DFT results

PBEsol ΔSCF on r²SCAN+rVV10 geometries gives a surface Rh atom (bonded to 9 Rh, and to Ti of the adsorbate; 0.1 Å above the adsorbate-free surface's top heavy atom) beside reacted TiI4 (split into I3Ti (on Rh) and I (on Rh)) on bare Rh(111) (coverage 1.01 per nm²) (remark: its lab check passed, but had no case like this; other products may be lower) a Rh 3d5/2 core-level binding energy relative to E_F (calibrated against one experimental peak) of 307.07 eV and a Rh 3d5/2 core-level shift with respect to the substrate line of -0.14 eV.